Computed values

[r2SCAN with HSE06 band edges] lead(II) titanate (PbTiO3) (space group C2/c), bismuth substitutional on lead, at the defect's most favorable μ limit (remark: further charges may be stable): ΔH_f (E_F = E_VBM + E_g/2) = -0.16 eV
[r2SCAN with HSE06 band edges] tetragonal SrZrO3 (space group I4/mcm), Nb on Zr's site, in the growth that favours it most (remark: The perfect crystal gains by a distortion that a defect or a carrier set off in another calculation, so it is probably unstable at 0 K, and these numbers are for the undistorted form): ΔH_f (E_F = E_VBM + E_g/2) = -1.42 eV
[r2SCAN+rVV10 with HSE06 band edges] strontium calcium selenide SrCaSe2 (space group P4/nmm), manganese substitutional on calcium, at the defect's most favorable μ limit: ΔH_f (E_F = E_VBM + E_g/2) = 0.65 eV
[r2SCAN with HSE06 band edges] HfTiO4 (space group P2/c), Dy on Hf's site, in the growth that favours it most: ΔH_f (E_F = E_VBM + E_g/2) = 0.02 eV
[r2SCAN with HSE06 band edges] BaAgSF (space group P4/nmm), sulfur antisite on the fluorine site, at the defect's most favorable μ limit: ΔH_f (E_F = E_VBM + E_g/2) = 1.79 eV